{"compound": "Pb₃Sn₃WO₁₂", "space_group": "R3, rhombohedral", "method": "PBEsol", "hole mass (harmonic mean over directions) [m_e]": 2.944}
{"compound": "rutile nickel difluoride", "method": "LDA", "remark": "doubtful", "hole mass (harmonic mean over directions) [m_e]": 2.525}
{"compound": "SnGeSiN₄", "space_group": "Pm, monoclinic", "method": "PBEsol", "remark": "doubtful", "hole mass (harmonic mean over directions) [m_e]": 6.589}
{"compound": "calcite-type indium orthoborate", "space_group": "R-3c, rhombohedral", "system": "(10-10) plane strained biaxially by -3%", "method": "r2SCAN", "hole mass (harmonic mean over directions) [m_e]": 1.398, "energy relative to the unstrained cell [meV/atom]": 17.28, "mean in-plane stress, positive in tension [GPa]": -8.650}
{"compound": "Ag₂Al₂Se₃Te", "space_group": "C2, monoclinic", "method": "mBJ", "remark": "doubtful", "hole mass (harmonic mean over directions) [m_e]": 0.669}
{"compound": "WMo₃Te₈", "space_group": "Imm2, orthorhombic", "system": "(010) plane strained biaxially by -1.5%", "method": "rev-vdW-DF2", "hole mass (harmonic mean over directions) [m_e]": 0.676, "mean in-plane stress, positive in tension [GPa]": -2.389}
{"compound": "Cd₃Ga₂SnO₈", "space_group": "Cm, monoclinic", "system": "(100) plane strained biaxially by +2%", "method": "PBE+D3(BJ)", "remark": "doubtful", "hole mass (harmonic mean over directions) [m_e]": 6.534}
{"compound": "LiNbO3", "space_group": "C2/m", "system": "-0.5% biaxial strain in the (001) plane", "method": "PBEsol", "remark": "doubtful", "hole mass (harmonic mean over directions) [m_e]": 1.462}